DFT results

formula	system	functional	remark	XPS chemical shift of Hf 4f7/2 from the substrate component [eV]	Hf 4f7/2 initial-state shift vs. the substrate line [eV]	final-state contribution to the Hf 4f7/2 core-level shift relative to the substrate peak [eV]
bare monoclinic-phase HfO2 (-111) substrate	surface Hf atom (bonded to 6 O and H; 1.4 Å below the adsorbate-free surface's top heavy atom) beside intact adsorbed SiH2(NHtBu)2, adsorption density 0.76 nm⁻²	r2SCAN ΔSCF on r2SCAN+rVV10 geometries	its lab check passed, but had no case like this; at best metastable, as a reacted form is lower; less sure for a transition metal in a compound	0.05	0.03	0.02